First-principles data

When Pd₂ZrTe₃ (P2₁/m) is calculated with r2SCAN+rVV10, the zirconium electric field gradient (V_zz) is -2.52 ×10²¹ V/m², the EFG asymmetry parameter η at the Zr site is 0.98, the magnitude of the Zr quadrupole coupling constant is 10.7 MHz and the highest pure quadrupole resonance frequency of zirconium is 2.85 MHz.
We ran r²SCAN on Ba4MgAu (P-1) and found that its magnesium electric field gradient (V_zz) is -0.39 ×10²¹ V/m², its EFG asymmetry parameter η at the Mg site is 0.99, its magnitude of the Mg quadrupole coupling constant is 1.90 MHz and its highest pure quadrupole resonance frequency of magnesium is 0.502 MHz.
We ran r²SCAN on Y₄Co₃In₁₆ (P4/mmm) and found that its yttrium electric field gradient (V_zz) is -1.79 ×10²¹ V/m² and its EFG asymmetry parameter η at the Y site is 0.83.
When K₂Sr₂USe₆ (C2/m) is calculated with r2SCAN+rVV10, the potassium electric field gradient (V_zz) is -0.93 ×10²¹ V/m², the EFG asymmetry parameter η at the K site is 0.42, the magnitude of the K quadrupole coupling constant is 1.36 MHz, the highest pure quadrupole resonance frequency of potassium is 0.701 MHz, the strontium electric field gradient (V_zz) is 2.46 ×10²¹ V/m² and the EFG asymmetry parameter η at the Sr site is 0.01.